DFT results

Calculations on the (10-10) facet of 2H-indium(III) arsenide (film 14.9 angstroms in thickness) with SevenNet-l3i5 (machine-learned potential) yield a surface energy of 0.42 J/m². In experiments on InAs (F-43m), the surface energy is 0.43 J/m² (single crystal, (110) face, indentation).
Calculations on the (110) facet of TaTe$_4$ (tantalum tetratelluride) [P4/mcc] (film 9.2 angstroms in thickness) with DFT (r2SCAN) yield a surface energy of 0.16 J/m².
With DFT (PBEsol), we obtain for the (111) facet of L12 Fe$_3$Pt [Pm-3m] (film 6.4 angstroms in thickness) a surface energy of 2.25 J/m².
Calculations on the (11-20) facet of LiBiO$_3$ (lithium bismuthate) [R-3c] (film 5.5 angstroms in thickness) with DFT (PBE) yield a surface energy of 0.89 J/m².
Calculations on the (001) facet of GeNi$_2$Si [P2$_1$/m] (film 17.0 angstroms in thickness) with MACE-MPA-0 (machine-learned potential) yield a surface energy of 1.30 J/m².
With DFT (PBE), we obtain for the (110) facet of β-mercuric sulfide [F-43m] (film 8.3 angstroms in thickness) (remark: doubtful: it includes the strain energy of another functional's geometry) a surface energy of 0.15 J/m².
With DFT (PBEsol), we obtain for the (110) facet of CoRuSi$_4$ [C2/m] (film 3.6 angstroms in thickness) a surface energy of 2.01 J/m².
Calculations on the (111) surface of LiGa3 [Pm-3m] (9.3 Å film) with SCAN (remark: doubtful: it includes the strain energy of another functional's geometry) yield a surface energy of 0.61 J/m².
Calculations on the (11-20) facet of anti-CdI2-type argentous oxide (film 7.7 angstroms in thickness) with MACE-MPA-0 (machine-learned potential) yield a surface energy of 0.79 J/m².
With PET-MAD-S 1.6 (machine-learned potential), we obtain for the (0001) facet of hcp elemental iron [P6$_3$/mmc] (film 9.6 angstroms in thickness) a surface energy of 3.17 J/m². Measurements on Fe (δ, Im-3m) find a mean surface energy of 2.22 J/m² (high temperature, printed temperature unit doubtful).
With DFT (PBEsol), we obtain for the (100) surface of FeB-type TiSi [Pnma] (12.8 Å film) (remark: doubtful: it includes the strain energy of another functional's geometry) a surface energy of 2.66 J/m².
With DFT (PBEsol), we obtain for the (001) facet of Ru$_2$Si [Pnma] (film 11.1 angstroms in thickness) a surface energy of 2.69 J/m².
With DFT (r2SCAN), we obtain for the (010) facet of Hf$_4$N$_5$Zr [Immm] (film 4.5 angstroms in thickness) a surface energy of 1.66 J/m².
With DFT (PBE), we obtain for the (101) surface of HfWO4 [P4/mmm] (8.7 Å film) a surface energy of 0.88 J/m².
With WC, we obtain for the (001) facet of rock-salt lead(II) telluride (film 9.7 angstroms in thickness) a surface energy of 0.27 J/m².
Calculations on the (11-20) facet of Ba$_2$F$_3$H [R3m] (film 8.7 angstroms in thickness) with PBE+D3(BJ) (remark: doubtful: it includes the strain energy of another functional's geometry) yield a surface energy of 0.60 J/m².
Calculations on the (10-10) facet of K$_2$TiF$_6$ (potassium hexafluorotitanate(IV)) [P-3m1] (film 14.8 angstroms in thickness) with DFT (r2SCAN) yield a surface energy of 0.25 J/m².
Calculations on the (100) surface of Cd2ZnS3 [C2] (12.0 Å film) with DFT (r2SCAN) yield a surface energy of 0.48 J/m².
With DFT-LDA, we obtain for the (010) surface of InAl4As4Sb [Imm2] (8.2 Å film) a surface energy of 0.77 J/m².
Calculations on the (11-20) facet of CGe$_6$Si [P3m1] (film 3.8 angstroms in thickness) with DFT (PBEsol) yield a surface energy of 0.66 J/m².
Calculations on the (100) facet of AuCd-type IrMo (film 11.1 angstroms in thickness) with DFT (PBE) yield a surface energy of 2.53 J/m².
Calculations on the (001) facet of rock-salt zinc(II) oxide [Fm-3m] (film 10.7 angstroms in thickness) with DFT (PBEsol) yield a surface energy of 0.75 J/m².
Calculations on the (001) facet of Au$_4$Pd [C2/m] (film 6.0 angstroms in thickness) with DFT (PBEsol) yield a surface energy of 1.27 J/m².
Calculations on the (110) surface of Mo [Im-3m] (17.9 Å film) with revPBE (remark: doubtful: it includes the strain energy of another functional's geometry) yield a surface energy of 2.77 J/m². As measured, Mo (Im-3m) has a mean surface energy of 1.96 J/m² (solid-vapor, at the melting point).
Calculations on the (100) surface of Si2CGe [Pmn21] (6.6 Å film) with PBE+D3(BJ) (remark: doubtful: it includes the strain energy of another functional's geometry) yield a surface energy of 0.98 J/m².
Calculations on the (110) facet of CoCuNi$_2$ [Pmm2] (film 8.0 angstroms in thickness) with MACE-MPA-0 (machine-learned potential) yield a surface energy of 1.89 J/m².
With BLYP, we obtain for the (001) facet of C$_3$Ta$_2$Ti [Immm] (film 9.4 angstroms in thickness) (remark: doubtful: it includes the strain energy of another functional's geometry) a surface energy of 3.01 J/m².
Calculations on the (100) facet of AlGaN$_2$ [Pmn2$_1$] (film 4.7 angstroms in thickness) with DFT (PBEsol) yield a surface energy of 2.24 J/m².
With DFT (PBE), we obtain for the (100) surface of BiInO3 [Pnma] (6.1 Å film) a surface energy of 0.56 J/m².
Calculations on the (11-20) facet of AsPTa$_2$ [P-6m2] (film 10.0 angstroms in thickness) with PET-OMat-S (machine-learned potential) yield a surface energy of 2.04 J/m².
Calculations on the (010) facet of Sb$_4$SeTe$_5$ [Cm] (film 6.3 angstroms in thickness) with PET-OMat-S (machine-learned potential) yield a surface energy of 0.26 J/m².
With DFT (r2SCAN), we obtain for the (010) facet of AlAs$_2$Ga$_2$P [Imm2] (film 11.9 angstroms in thickness) (remark: doubtful: it includes the strain energy of another functional's geometry) a surface energy of 0.71 J/m².